Computed values

Within r2SCAN, O8 Pb1 Pt1 S2 (C2/m, monoclinic) is found to have a S 3p electron count per atom (filled states) of 1.2, a band center ε_3p − E_VBM of occupied S states of -7.86 eV, an O 2p electron count per atom (filled states) of 4.8 and a band center ε_2p − E_VBM of occupied O states of -4.76 eV.
Within r2SCAN, MgCrSe2 (P4/mmm) is found to have a Cr 3d electron count per atom (filled states) of 4.8, a band center ε_3d − EF of occupied Cr states of -1.99 eV, a Se 4p electron count per atom (filled states) of 5.1 and a band center ε_4p − EF of occupied Se states of -3.81 eV.
Pt2 Sb3 Sr3 (Cmcm, orthorhombic) was studied in r2SCAN+rVV10, where its Pt 5d electron count per atom (filled states) equals 9.3, its band center ε_5d − EF of occupied Pt states equals -3.16 eV, its Sb 5s electron count per atom (filled states) equals 1.7, its band center ε_5s − EF of occupied Sb states equals -9.63 eV, its Sb 5p electron count per atom (filled states) equals 4.1 and its band center ε_5p − EF of occupied Sb states equals -2.93 eV.
Within r2SCAN, double perovskite Ba₂YIrO₆ is found to have a Ba 5p electron count per atom (filled states) of 5.9, a band center ε_5p − EF of occupied Ba states of -12.26 eV, an Y 4d electron count per atom (filled states) of 1.3, a band center ε_4d − EF of occupied Y states of -3.88 eV, an Ir 5d electron count per atom (filled states) of 6.3 and a band center ε_5d − EF of occupied Ir states of -4.67 eV.
Ca2 N1 O3 P1 (Pnma, orthorhombic) was studied in r2SCAN, where its P 3p electron count per atom (filled states) equals 1.1, its band center ε_3p − E_VBM of occupied P states equals -5.47 eV, its O 2p electron count per atom (filled states) equals 5.2, its band center ε_2p − E_VBM of occupied O states equals -3.80 eV, its N 2p electron count per atom (filled states) equals 4.6 and its band center ε_2p − E_VBM of occupied N states equals -1.46 eV.
Within r2SCAN+U, Ba1 Cu2 Ge2 O7 (Pnma, orthorhombic) is found to have a Ge 4p electron count per atom (filled states) of 1.0, a band center ε_4p − E_VBM of occupied Ge states of -4.37 eV, an O 2p electron count per atom (filled states) of 5.1 and a band center ε_2p − E_VBM of occupied O states of -2.75 eV.
Within r2SCAN+U, Cl6 In1 Mg1 Np1 (P-31c, trigonal) is found to have an In 5s electron count per atom (filled states) of 2.0, a band center ε_5s − E_VBM of occupied In states of -2.27 eV, an In 5p electron count per atom (filled states) of 0.6, a Np 6d electron count per atom (filled states) of 1.6, a Np 5f electron count per atom (filled states) of 4.2 and a band center ε_5f − E_VBM of occupied Np states of -0.23 eV.
Within r2SCAN, F1 O2 Sb1 (Cc, monoclinic) is found to have a F 2p electron count per atom (filled states) of 5.6 and a band center ε_2p − E_VBM of occupied F states of -4.00 eV.
Al1 Ru3 Sc4 (R-3m, rhombohedral) was studied in r2SCAN, where its Sc 3d electron count per atom (filled states) equals 1.8, its band center ε_3d − EF of occupied Sc states equals -1.95 eV, its Ru 4d electron count per atom (filled states) equals 7.5, its band center ε_4d − EF of occupied Ru states equals -1.96 eV, its Al 3p electron count per atom (filled states) equals 2.5 and its band center ε_3p − EF of occupied Al states equals -2.34 eV.
Within r2SCAN, Sn1 Y2 Zn5 (Cmcm, orthorhombic) is found to have an Y 4d electron count per atom (filled states) of 2.6, a band center ε_4d − EF of occupied Y states of -2.10 eV, a Zn 3d electron count per atom (filled states) of 10, a band center ε_3d − EF of occupied Zn states of -7.46 eV, a Sn 5s electron count per atom (filled states) of 1.4 and a band center ε_5s − EF of occupied Sn states of -7.84 eV.
Within r2SCAN, K2 O12 Pb1 Te3 (R-3m, rhombohedral) is found to have a K 3p electron count per atom (filled states) of 6.0, a band center ε_3p − E_VBM of occupied K states of -11.47 eV, a Pb 6s electron count per atom (filled states) of 0.9, a band center ε_6s − E_VBM of occupied Pb states of -7.06 eV, a Pb 6p electron count per atom (filled states) of 0.9 and a band center ε_6p − E_VBM of occupied Pb states of -3.77 eV.
Within r2SCAN+rVV10, Cs1 Cu1 Hg1 Se2 (Cmme, orthorhombic) is found to have a Cs 5p electron count per atom (filled states) of 6.0, a band center ε_5p − E_VBM of occupied Cs states of -8.62 eV, a Cu 3d electron count per atom (filled states) of 9.8, a band center ε_3d − E_VBM of occupied Cu states of -1.44 eV, a Hg 5d electron count per atom (filled states) of 10 and a band center ε_5d − E_VBM of occupied Hg states of -6.69 eV.